am-Al₂O₃ with a surface OH concentration of 7.2 per nm², C atom (bonded to 2 O and C) of intact adsorbed tBuCOOH, coverage 0.90 per nm² by HSE06 ΔSCF on r2SCAN+rVV10 geometries (remark: not checked against measurements; one small patch, and a learned potential made the glass; the surface is metastable, as it has a lower form; less sure, as electrons probably drifted into a level that the hole pulls down) -> core-level C 1s binding-energy shift (relative to C bonded to 2 O and C in gaseous tBuCOOH) 0.23 eV
(0001) face of ruthenium with 25% of its hcp hollows filled by oxygen in a 2×2 superstructure, C atom (bonded to 3 H and N; one of 8 alike) of intact adsorbed Zr(NMe2)4, coverage 0.99 per nm² by PBEsol ΔSCF on r2SCAN+rVV10 geometries (remark: not checked against measurements) -> core-level C 1s binding-energy shift (relative to C bonded to 3 H and N in gaseous Zr(NMe2)4, after adding the adsorbate-free surface's work function) -0.89 eV
Mo(110) (clean surface), C atom (bonded to 3 H and O; one of 4 alike) of intact adsorbed Hf(OMe)4, coverage 0.89 per nm² by RPBE ΔSCF on r2SCAN+rVV10 geometries (remark: not checked against measurements) -> core-level C 1s binding-energy shift (relative to C bonded to 3 H and O in gaseous Hf(OMe)4, after adding the adsorbate-free surface's work function) -1.38 eV
(101) surface of α-cristobalite SiO₂ with a single-silanol density of 4.9 nm⁻², C atom (in a molecule with no bond to the surface; bonded to H, N and C; one of 2 alike) of intact adsorbed pyridine, coverage 0.61 per nm² by PBEsol ΔSCF on r2SCAN+rVV10 geometries (remark: not checked against measurements) -> core-level C 1s binding-energy shift (relative to C bonded to H, N and C in gaseous pyridine) 0.06 eV